Calculated properties

When ordered InSe0.25S0.75 (Pmn2_1, #31) is calculated with evGW0 from r2SCAN, the smallest direct gap from eigenvalue self-consistent GW0 is 2.31 eV.